First-principles data

compound, system, functional, remark, result
amorphous In-Zn-O with In:Zn = 5:1, "O atom (bonded to 4 In; 2.78 Å from the defect) at an O vacancy (charge 0; the missing O was bonded to 3 In; nearest metals In at 1.6 Å, In at 1.9 Å, In at 2.1 Å, In at 3.6 Å and In at 3.6 Å)", LAK on r²SCAN geometries, "such values missed their lab check; a learned potential made the glass; the sign means little, as η is near 1", NQCC C_Q for ¹⁷O -2.21 MHz
combined attack of H3PO4 and H3O⁺ on a Si(CH3)2(NH2)-NHSiH3 cluster representing SiCN with Si–N bond rupture in aqueous medium, "3 extra explicit H2O, [preassociated etchant] = 1 M, associative mechanism", LC-ωPBE-D3(BJ)/SMD//B3LYP-D4, this method missed its lab check, "reactant-complex free energy at 25 °C, referenced to the free reactants -42.0 kJ/mol; ΔG of the first intermediate (adduct) vs. separated reactants at 25 °C -39.2 kJ/mol; ΔG‡(TS2, H transfer) measured from the separated reactants at 25 °C -32.6 kJ/mol; relative Gibbs energy of the adduct INT2 (25 °C, separated reactants as zero) -67.1 kJ/mol; Gibbs free energy of TS3 (Si-N bond cleavage) relative to the separated reactants at 25 °C -55.8 kJ/mol; product-complex free energy at 25 °C, referenced to the free reactants -88.5 kJ/mol"